Computed values

Task: estimate the hybrid DFT (HSE06) result for AgCu2GeF8 (P-1).
Answer: theoretical least direct gap 0.55 eV

Q: What does hybrid DFT (HSE06) give for C3H18ClLaNO13P3 (Cc)?
A: The theoretical least direct gap is 7.44 eV and the theoretical band gap with spin-orbit coupling is 7.28 eV.

Q: What does hybrid DFT (HSE06) give for GaV2O6 (Cm)?
A: The theoretical least direct gap is 1.93 eV.

Task: estimate the GW (G0W0@r2SCAN) result for As2Se3 (arsenic selenide) (C2/m).
Answer: theoretical least direct gap 1.10 eV, quasiparticle weight at valence top 0.75, quasiparticle weight at conduction bottom 0.76, theoretical band gap with spin-orbit coupling 1.05 eV and theoretical least direct gap with spin-orbit coupling 1.08 eV
In experiments on As2Se3 (phase not stated), the smallest direct gap is 2.2 eV (single crystal, optical absorption and photoconduction) and the optical gap is 1.78 eV (single crystal, 298 K, photon energy where absorption coefficient is 100 cm-1).